Calculated properties

Compound & Symmetry & Functional & Remark & Energy of mixing from ZrPtGe and ZrPdGe in the Pnma structure [meV/atom] \\
\hline
Zr4Pd3PtGe4 & Pm, No. 6 & WC & doubtful: it includes the strain energy of another functional's geometry & -3.095 \\